Calculated properties

CdI2-type MnO2, compare: structure / PBE against the same structure / ΔE_PBE relative to the trial's reported lower-energy structure 40 meV per atom
PdBi2 (Pa-3, No. 205), compare: structure / PBE against the same structure / ΔE_PBE relative to the trial's reported lower-energy structure 65 meV per atom
CsYCdTe3 (R3m, No. 160), compare: structure / PBE against the same structure / ΔE_PBE relative to the trial's reported lower-energy structure 37 meV per atom
BaLaAlO4 (I4mm, No. 107), compare: structure / PBE against the same structure / ΔE_PBE relative to the trial's reported lower-energy structure 81 meV per atom
Sc3Pt2 (R-3), compare: structure / PBE against the same structure / ΔE_PBE relative to the trial's reported lower-energy structure 24 meV per atom
La2SeS2 (P-3m1, No. 164), compare: structure / PBE against the same structure / ΔE_PBE relative to the trial's reported lower-energy structure 9 meV per atom
Zn(OH)F (P3m1), compare: structure / PBE against the same structure / ΔE_PBE relative to the trial's reported lower-energy structure 28 meV per atom
Co3O4 (Cmmm), compare: structure / PBE against the same structure / ΔE_PBE relative to the trial's reported lower-energy structure 43 meV per atom
KAl(SO4)2 (P-3m1, No. 164), compare: structure / PBE against the same structure / ΔE_PBE relative to the trial's reported lower-energy structure 29 meV per atom
KInO2 (I-42d, No. 122), compare: structure / PBE against the same structure / ΔE_PBE relative to the trial's reported lower-energy structure 50 meV per atom